{"formula": "amorphous Ta2O5 surface bearing 4.7 OH groups per nm²", "case": "reaction Hacac → acac* + H* (by O-H scission; Hacac = acetylacetone (enol)), supercell area of 1.27 nm²", "xc": "r2SCAN+rVV10", "remark": "one patch of a glass that a learned potential made; the slab has a lower form", "Bader partial charge on the reacting Ta atom in the transition-state structure [e]": 3.06, "Bader partial charge on the reacting H atom in the transition-state structure [e]": 0.66}
{"formula": "amorphous InGaZnO4 with 6.9 OH groups per square nanometer", "case": "reaction O-Ta(NMe2)4* + H2O → O-Ta(NMe2)3(OH)* + HNMe2 (co-reactant's ligand exchange; following O-H* + Ta(NMe2)5 → O-Ta(NMe2)4* + HNMe2; the grafted Ta is bonded to two O of the surface), surface supercell of 1.16 nm²", "xc": "r2SCAN+rVV10", "remark": "one patch of a glass that a learned potential made", "q_Bader of the reacting Ta atom at the TS [e]": 2.79, "q_Bader of the reacting N atom at the TS [e]": -1.21, "q_Bader of the reacting O atom at the TS [e]": -1.22, "q_Bader of the reacting H atom at the TS [e]": 0.58}
{"formula": "amorphous HfO2 with 6.7 OH groups per square nanometer", "case": "reaction O-H* + Ta(NMe2)5 → O-Ta(NMe2)4* + HNMe2 (first ligand exchange), surface supercell of 1.19 nm²", "xc": "r2SCAN+rVV10", "remark": "one patch of a glass that a learned potential made", "q_Bader of the reacting Ta atom at the TS [e]": 2.74, "q_Bader of the reacting N atom at the TS [e]": -1.19}
{"formula": "SiO2(101) surface (α-cristobalite) bearing 4.9 OH/nm² as single silanols", "case": "reaction O-TaCl4* + H2O → O-TaCl3(OH)* + HCl (co-reactant's ligand exchange; following O-H* + TaCl5 → O-TaCl4* + HCl; the grafted Ta is bonded to one O and one OH of the surface), surface supercell of 1.63 nm²", "xc": "r2SCAN+rVV10", "q_Bader of the reacting Ta atom at the TS [e]": 2.79, "q_Bader of the reacting Cl atom at the TS [e]": -0.47}